Simulation summary

formula  space group  case  functional  result
EuCa2SbBr3  P4/mmm, no. 123  151Eu Mössbauer spectrum  r2SCAN+rVV10  Eu isomer shift relative to EuF3 -12.2 mm/s; europium nuclear quadrupole coupling e²Qq -20.84 mm/s; principal component of the electric field gradient at the europium site -16.6 ×10²¹ V/m²; η of the EFG at Eu 0.00
BaSr2RhO6  P21/c  -  r2SCAN shifted to the HSE06 gap  computed excess of the optical onset over the energy gap 0.08 eV; energy at which direct absorption first reaches 10 per micrometre 1.92 eV; α at 589 nm (direct transitions only) 35 per μm; ideal solar conversion efficiency of a 0.5 micron thick PV cell without phonon-assisted absorption 28.6 %
CaFeAs2O7  P21/c  -  r2SCAN+U  n(O 2p) per atom summed over filled states 5.1; DOS-weighted average of E − E_VBM over occupied O 2p states -4.19 eV
NiNbZrP  P2_1/m, no. 11  -  DFT-r2SCAN  ΔH_f -0.93 eV atom⁻¹
Fe2KCsS4  C2, no. 5  -  r2SCAN+rVV10  n-type DOS effective mass 4.7 m_e; effective density of states in the conduction band at 300 K 2.6e+20 cm⁻³; gap to the next-higher conduction band in the same spin channel 0.05 eV; spin splitting between the conduction band edges 0.01 eV; effective mass of a hole (m*_h) 1.3 m_e; hole DOS mass m_dh 1.4 m_e
LuNaP2S6  P-1, no. 2  -  DFT-HSE06  computed bandgap 3.56 eV
Ba9Nb2OCN10  P-1, no. 2  -  r2SCAN shifted to the HSE06 gap  long-wavelength refractive index 2.32; electronic contribution to the dielectric constant 5.38; index of refraction n for 589 nm light 2.46; optical anisotropy Δn in the long-wavelength limit 0.093; birefringence at a wavelength of 589 nm 0.104; ν_d 10
BaCa2P2O8  R-3, no. 148  -  DFT-r2SCAN  bulk elastic modulus 88 GPa